r2SCAN+rVV10 run on methyl-terminated OSG (SiCOH) with Me/Si = 1.0 (Si22C22O33H66 cell), reaction Si-O + H2S → Si-SH + H-O of one molecule with one Si-O bond, at one 1.65 Å bond picked for a low product, with the attacked Si bonded to 3 O and 1 C, and the leaving O to 2 Si at an angle of 128° to the bond, with the molecule beside it, before it reacts (remark: the glass is a bond-switching model) finished: Bader charge of the attacked Si = 3.14 e, Bader charge of the leaving O = -1.64 e, Bader charge of the molecule's S = 0.06 e, Bader charge of the transferred H = -0.03 e
PBEsol ΔSCF on r2SCAN+rVV10 geometries run on hydroxylated (111) surface of bixbyite-type In2O3 with a bridging OH coverage of 3.4 nm⁻², surface In atom (bonded to 5 O, and to O of the adsorbate; 1.4 Å below the adsorbate-free surface's top heavy atom; one of 2 alike) beside the adsorbed product of the step OH* + AcOH → OAc* + H2O, at a coverage of 0.56/nm² (remark: the product may have lower forms) finished: core-level In 3d5/2 binding-energy shift (relative to the substrate's own line) = 0.12 eV
PW6B95-D3(BJ)//ωB97X-D3(BJ) run on insertion W(CH3)6(g) + SiH2(g) → W(SiH2CH3)(CH3)5(g) (remark: the same calculation in ωB97M-V missed its lab check on transition metals' reaction enthalpies) finished: reaction enthalpy at 298 K = -288.9 kJ/mol
r2SCAN+rVV10//rev-vdW-DF2 run on CoCp2 adsorbed on Co/Si-terminated CoSi(100) precovered with 14.1 Si per nm², 1.56 nm² cell (remark: the same calculation in rev-vdW-DF2 missed its lab check on clean surfaces; the slab's lower magnetic state isn't used) finished: adsorption energy (negative if bound) = -1.10 eV
DD-PBE0 on r2SCAN geometries run on added germanium atom in amorphous SiO2 with OH/Si = 1/6, charge state 0, averaged over the lowest-energy site in each cell (remark: not checked against measurements; the glass is a bond-switching model) finished: solution energy (against a free Ge atom) = -2.31 eV
r2SCAN+rVV10 run on SiMe3Cl adsorbed on AlN(10-10), with one NH2 on each top Al and one H on each top N, associative (non-dissociative) adsorption at 1.08 nm⁻² finished: shortest nonbonded distance from adsorbate Cl to surface H = 2.83 Å
ωB97M-V//ωB97X-D3(BJ) run on gaseous CoCl2(thf)⁺, quintet, cation of: dichloro(tetrahydrofuran)cobalt (remark: the triplet is spin-contaminated, so the true gap may differ much) finished: electronic energy of the triplet relative to the quintet = 0.55 eV
HISS run on W on Si's site near the interface of SiO2 on Si(001) (model 3), layer: amorphous SiO2, distance from interface 2: 1.4 Å, bonded atoms: 4 O (remark: one site in one model; shallow levels aren't counted) finished: stable charge with the Fermi level at the VBM of Si = 1 e, stable charge with the Fermi level at the CBM of Si = 0.00 e
HISS run on an In dangling bond (backed by two As and two O) with added F near the interface of Al2O3 on In-terminated InAs(001), 1.0 Å into the InAs from interface 1, the upper cation-terminated (001) face of InAs against Al2O3 (remark: one site in one model; shallow levels aren't counted; a lower structure may be missing; the passivant also bonds to other atoms) finished: stable charge across the gap of InAs = 0.00 e
r2SCAN+rVV10 run on β-Ga2O3(010) (clean surface), etch step *OH + *OH → *O + H2O(g) (H2O forming from OH and a neighbouring OH; once the site has reacted with 2 HF), simulation cell of 1.37 nm² (remark: the initial surface may have a lower form; the surface is metastable, as it has a lower form) finished: zero-point correction to the reaction energy (to the separated products) = -0.11 eV
HSE06 on r2SCAN+rVV10 geometries run on t-phase HfO2 (P42/nmc) with 12.5% Gd (cation-site basis) and 3.12% compensating O vacancies (O-site basis), in-plane cell vectors of the polar phase's (111) plane scaled by +2% biaxial strain, own orientation of lowest energy, one special quasi-random Hf28Gd4O62 cell (remark: the same calculation in r2SCAN+rVV10 missed its lab check; the tetragonal cell is distorted, and is tetragonal only on average) finished: energy relative to the polar Pca21 film = -16.3 meV per formula unit
LAK on r2SCAN geometries run on InGaZnO4 (space group R3m) with 4% W substitution on the Ga sublattice (4.9×10²⁰ cm⁻³), Ga and Zn on distinct layers, neutral supercell dopants, host r2SCAN lattice constants, 3m site symmetry, SOC neglected (remark: not checked against measurements; another form is close in energy, and other methods may prefer it) finished: mean energy of the second-lowest minority-spin W d level in the conduction band (above the valence band edge) = 4.90 eV, bottom of the second-lowest minority-spin W d level in the conduction band (above the valence band edge) = 4.83 eV, top of the second-lowest minority-spin W d level in the conduction band (above the valence band edge) = 4.97 eV, filling of the second-lowest minority-spin W d level in the conduction band = 0.0 %, share on W of the second-lowest minority-spin W d level in the conduction band = 62 %
HSE06-D3(BJ)//r2SCAN+rVV10 run on hydroxylated anatase TiO2(001) with 4.7 terminal OH/nm², reaction OH* + AcOH → OAc* + H2O (surface group's replacement), A = 1.28 nm² per surface cell (remark: not checked against measurements) finished: adsorption energy before reaction (negative if bound) = -0.96 eV, reaction energy (from the separated reactants to the separated products) = 0.04 eV, reaction energy (from the separated reactants to the separated products, at the best site found) = -0.14 eV, reaction energy (from the separated reactants to the adsorbed products, before desorption) = -0.60 eV, desorption energy of the gaseous product = 0.64 eV
RPBE at r2SCAN's lattice run on 4H-silicon carbide, scandium–fluorine complex (Sc(Si)–F(i)), 4H polytype, charge +1, Cs symmetry, atom: the defect's F, with 1 C and 1 Sc as neighbours finished: single-atom (Einstein) wavenumber (stiffest axis, with all other atoms held) = 755 cm-1
HSE06 on r2SCAN geometries run on amorphous In-Ga-Zn oxide (In:Ga:Zn = 2:1:2), O atom (bonded to 2 Ga and 1 Zn at 1.82 to 2.01 Å), defect-free, quenched sample 5 (remark: such values missed their lab check; a learned potential made the glass) finished: quadrupole coupling C_Q of ¹⁷O = 5.73 MHz
r2SCAN run on amorphous oxide of In and Ga in the atomic ratio 2:1, Ga atom (bonded to 6 O; to 5 O without the defect; 2.58 Å from the defect) at two interstitial H from a split H2 (charge 0; as one H on metal and a hydroxyl; the metals nearest to either H are In at 1.8 Å, Ga at 2.6 Å, In at 2.7 Å, In at 2.7 Å and In at 2.8 Å) (remark: not checked against measurements; a learned potential made the glass; with the core hole its sign may differ) finished: initial-state Ga 1s binding-energy shift (relative to its element's mean in the defect-free film) = 0.35 eV, initial-state Ga 1s binding-energy shift (relative to the same atom without the defect) = -0.17 eV
r2SCAN + T-matrix and Boltzmann transport run on cubic carbon (C) (space group Fd-3m), substitutional strontium dopant, +1 charge state with 3 unpaired e⁻, excluding scattering by free carriers (remark: this method missed its lab check on dopants that give free carriers; leaves out scattering by the defect's spin or reorientation) finished: lattice thermal conductivity at 300 K (1e17 defects/cm³) = 2310 W/(m K), lattice thermal conductivity at 300 K (1e18 defects/cm³) = 2110 W/(m K), lattice thermal conductivity at 300 K (1e19 defects/cm³) = 1330 W/(m K), lattice thermal conductivity at 300 K (1e20 defects/cm³) = 386 W/(m K)
RPBE on r2SCAN geometries run on cubic titanium mononitride (TiN) (space group Fm-3m), beryllium diffusion via vacancies, on the N sublattice, in a pair with one N vacancy (remark: not checked against measurements; activation energies built on it missed their lab check) finished: migration barrier (in all three dimensions) = 2.03 eV, top of the highest hop in which the guest moves (above the lowest guest-vacancy pair) = 1.99 eV
r2SCAN+rVV10 run on amorphous SiO2 with 2.1 OSiMe3 and 2.1 OH per nm², etch step (*O)3Si(OSi(CH3)3) + HF(g) + HF(g) → (*O)3SiF + HF(g) + Si(CH3)3(OH)(g) (HF replacing OSi(CH3)3, with a second HF as the proton's relay), at the Si that starts bonded to O at 1.59, O at 1.61, O at 1.65 and O at 1.65 Å, whose 1.59 Å bond breaks, 1.45 nm² cell (remark: one patch of a glass that a learned potential made; one site of one small amorphous model; the product has a lower form) finished: highest occupied level of the slab (after the step, with any gaseous product gone, relative to vacuum) = -7.19 eV, lowest unoccupied level of the slab (after the step, with any gaseous product gone, relative to vacuum) = -1.58 eV, change in the cell's outward dipole (after the step, with any gaseous product gone, from the surface before the step) = -0.14 e Å
r2SCAN ΔSCF on r2SCAN+rVV10 geometries run on uncovered (110) face of niobium, Cl atom (in Cl4Mo; bonded to Mo, and to 3 Nb of the surface; one of 4 alike) of the adsorbed product of the step MoCl5 → MoCl4* + Cl*, at a coverage of 0.81/nm² (remark: not checked against measurements; the product may have lower forms) finished: core-level Cl 2p3/2 binding-energy shift (relative to Cl bonded to H in gaseous HCl, after adding the adsorbate-free surface's work function) = -2.82 eV, initial-state part of the Cl 2p3/2 shift (relative to Cl bonded to H in gaseous HCl, after adding the adsorbate-free surface's work function) = 1.46 eV, final-state (screening) part of the Cl 2p3/2 shift (relative to Cl bonded to H in gaseous HCl, after adding the adsorbate-free surface's work function) = -4.28 eV
r2SCAN run on cubic scandia (space group Ia-3), vacancy–hydrogen complex (v(Sc)–H(i)), charge 0, on the Sc site with 6 O at 2.08 to 2.16 Å, atom: O with 1 O at 1.51 Å and 3 Sc at 2.17 to 2.31 Å, 4.3 Å from the defect finished: Bader charge of O (ground state) = -0.79 e, change in the Bader charge of O (from the perfect crystal) = 0.59 e
HSE06-D3(BJ)//r2SCAN+rVV10 run on β-Si3N4(0001) with 6.0 NH2 and 6.0 NH per nm², reaction N-GaEt2* + N2H4 → N-GaEt(NHNH2)* + C2H6 (co-reactant's ligand exchange; following N-H* + GaEt3 → N-GaEt2* + C2H6; the grafted Ga is bonded to one N and one NH2 of the surface), 1.50 nm² cell (remark: r2SCAN+rVV10 missed its lab check on barriers) finished: activation barrier (from the adsorbed state) = 1.77 eV, transition-state energy (relative to the separated reactants) = 1.20 eV, reverse barrier (from an intermediate) = 2.08 eV
r2SCAN+rVV10//rev-vdW-DF2 run on the reaction SiC(CH3)(NCH3)2* → Me-amd* + Si* on Ni(111), Me-amd: N,N'-dimethylacetamidinate (remark: the same calculation in rev-vdW-DF2 missed its lab check; the saddle has no imaginary mode on a rigid slab) finished: activation barrier from the adsorbed reactant = 0.05 eV
PBEsol run on diffusion of the O self-interstitial along the (01-12) twin boundary in corundum Al2O3, defect charge 0 (remark: the same calculation in r2SCAN missed its lab check) finished: migration barrier (along [2-1-10]) = 1.59 eV, migration barrier (along [01-1-1]) = 0.54 eV, migration barrier in the easiest direction minus the bulk's = -0.56 eV, migration barrier in the easiest direction minus the bulk's, plus the segregation energy = -1.32 eV
RPBE on r2SCAN geometries run on an extra Pd atom in amorphous W50Si20N30, relaxed from the largest voids, mean over sites (remark: the same calculation in r2SCAN missed its lab check; a learned potential made the glass; other atoms move most in some hops; single hops understate the barrier to diffusion) finished: barrier of the easiest single hop = 1.37 eV, solution energy at the easiest hop's saddle (against bulk Pd) = 1.49 eV
B3LYP-D4/C-PCM run on intermediate in the aqueous oxidation of the Si-H bond of SiH(OH)2-H by HO2⁻, 3 further explicit waters, etchant at 1 mol/L, multistep oxidation; at this point: adduct finished: Si-H distance (bond to the leaving group) = 1.494 Å
r2SCAN+rVV10 run on Ca-Sn codoped zincblende AlN with 12.5% and 12.5% of the cations replaced, respectively, 0 GPa, Al36Ca6Sn6N48 quasirandom supercell, single configuration finished: volume per cation site = 23.36 Å³
r2SCAN ΔSCF run on amorphous Al2O3 between W(110) electrodes with 6.2 more O per nm², Al atom (bonded to 4 O at 1.75 to 1.91 Å and 1 F at 1.81 Å; bonded to the added F; 3.0 Å into the amorphous Al2O3 from the electrode's outer plane) at F on O's site (1.8 Å into the amorphous Al2O3 from the electrode's outer plane) in a stack (remark: atoms' shifts narrowly missed their lab check; one small model of the interface; the stack has a lower, rebuilt form; includes a wider rearrangement of the stack; atoms move off their sites; the shift's zero is unsure by a few tenths of an eV; the frozen core made Al's shifts 12% off in test molecules) finished: core-level Al 2p binding-energy shift (relative to the mean line 3 to 5.5 Å from the metal in the amorphous Al2O3 without the defect) = -0.47 eV
HSE06 on r2SCAN geometries run on 1.3×10²¹ cm⁻³ Cd-doped SiC (polytype 4H, P63mc, Si-site dopant fraction 2.78%), neutral dopant in a periodic supercell, hexagonal site with 4 C neighbors, undoped r2SCAN lattice parameters, 3m site symmetry, without SOC (remark: not checked against measurements; another form is close in energy, and other methods may prefer it; the valence band edge is ill-defined) finished: shift on doping of the lowest level into which the valence band edge splits (majority spin) = -0.247 eV, spectral weight of the lowest level into which the valence band edge splits (majority spin) = 55 %, shift on doping of the second-lowest level into which the valence band edge splits (majority spin) = 0.311 eV, spectral weight of the second-lowest level into which the valence band edge splits (majority spin) = 39 %
PBEsol run on cubic tungsten (W) (space group Im-3m), W-site Ti at an edge dislocation with b ∥ ⟨100⟩, slip vector ⟨100⟩ on (011), line sense along ⟨011⟩, one defect per 8.9 Å of dislocation length finished: distance from Ti to its nearest atom (at the core) = 2.53 Å, Löwdin charge of Ti (at the core) = 0.37 e, distance of its best site from the core's centre = 1.7 Å, excess Voronoi volume of its best site in the clean core = 24.5 %
r2SCAN on HSE06 geometries run on hexagonal gallium(III) nitride, iron–phosphorus complex (Fe(Ga)–P(N)), q = +1, S = 2, approx. C3v (remark: may be spin-contaminated) finished: net spin on all the Fe atoms = 3.39 electrons, net spin on all the Ga atoms = 0.14 electrons, net spin on all the N atoms = 0.59 electrons, net spin on all the P atoms = -0.12 electrons
G0W0@ωB97X-D3(BJ)//ωB97X-D3(BJ) run on gaseous GaMe(OH), name: hydroxo(methyl)gallium (remark: not checked against measurements) finished: binding energy of occupied level 7 (counted from the highest, with levels of like energy grouped) = 14.3 eV, binding energy of occupied level 8 (counted from the highest, with levels of like energy grouped) = 16.4 eV, binding energy of occupied level 9 (counted from the highest, with levels of like energy grouped) = 22.3 eV, binding energy of occupied level 10 (counted from the highest, with levels of like energy grouped) = 26.1 eV, binding energy of occupied level 11 (counted from the highest, with levels of like energy grouped) = 30.0 eV